Computed values

| crystal | symmetry | system | functional | remark | surface energy [J/m²] |
|---|---|---|---|---|---|
| YGa$_{3}$Al$_{2}$ | P-3m1 | (10-10) facet, 11.7 Å film | HSE06 | doubtful: it includes the strain energy of another functional's geometry | 1.04 |